Simulation summary

hexagonal GaN, Se_N defect, charge +1, atom: Ga with 3 N at 1.91 Å and 1 Se at 2.32 Å, 2.3 Å from the defect / r2SCAN meta-GGA / net Bader charge on Ga in the ground state: 1.51 e / Bader charge difference Δq of Ga (defective minus pristine crystal): -0.10 e